{"formula": "Co4Pd3(010) surface", "sg": "Immm", "case": "t_film = 8.8 Å", "xc": "DFT-PBEsol", "vacuum work function [eV]": 4.92}
{"formula": "HfTiS2Se2", "sg": "P2/m", "case": "Sb substituting for Ti, 1 in 4", "xc": "r2SCAN+rVV10", "electronic DOS in a window of about ±0.4 eV centered on the Fermi energy [states/eV per atom]": 0.204}